Calculated properties

formula  space group  system  functional  remark  site spin magnetisation (Voronoi-cell integration) [electrons]
HfO2  #29  Al incorporated on the Hf sublattice complexed with F incorporated on the O sublattice (Al_Hf–F_O), charge -1, spin 1/2, on the O site with 3 Hf at a mean 2.10 Å, about C1 symmetry, nucleus: Hf with 6 O at 2.05 to 2.38 Å and 1 F at 2.47 Å, with the most spin  r²SCAN on HSE06 geometries  this charge is never the stable one; the electron may be partly the host's own  0.260